Ni2AlSb (P4mm) by DFT (PBE) → density of electronic states g(E) within roughly 0.2 eV on either side of the Fermi level 0.418 states/eV per atom, average Fermi velocity 5.012 10⁵ m/s
HfZr2TiO8 (I-42m, tetragonal) by r2SCAN meta-GGA → electron effective mass 2.95 m_0
MgMnSc4Se8 (F-43m, cubic) by DFT (PBE) → magnetic moment per atom 0.36 μB/atom
In5GaPAs5 (Cm, monoclinic) by DFT (PBEsol) → cell volume per atom 26.8 Å³/atom
Re3C (Cmcm, orthorhombic), P = 6 GPa by DFT (PBE) → density of electronic states g(E) within roughly 0.2 eV on either side of the Fermi level 0.292 states/eV per atom
NaBiSTe (Pmm2, orthorhombic) by r2SCAN meta-GGA → density of electronic states g(E) within roughly 0.4 eV on either side of the Fermi level 0.155 states/eV per atom
ZnCd3Se4 (P-43m, cubic) by MACE-MPA-0 (machine-learned potential) → G_Hill 15.11 GPa, Hill-averaged Young's modulus 40.60 GPa, elastic tensor component C11 54.38 GPa, elastic tensor component C12 37.58 GPa, elastic tensor component C44 22.38 GPa, Poisson's ratio (Voigt–Reuss–Hill average) 0.343
wurtzite ZnTe (P63mc) by DFT (PBEsol) → lowest zone-center optical phonon frequency (negative if imaginary) 44.40 cm-1
trigonal Li2ZrF6 by DFT (PBEsol) (remark: without LO-TO splitting) → maximum zone-center phonon frequency (no LO-TO splitting) 573 cm-1
ZrGe3Si2N8 (C2, monoclinic) by DFT (PBEsol) (remark: doubtful) → directionally averaged hole effective mass (harmonic mean) 1.523 m_0
CoCu (Imma, orthorhombic) by PET-OMat-S (machine-learned potential) → bulk modulus B0 170 GPa
Mg14SnSb (Amm2, orthorhombic), -1.6% biaxial strain parallel to (001) by DFT (PBEsol) → cell volume per atom 22.3 Å³/atom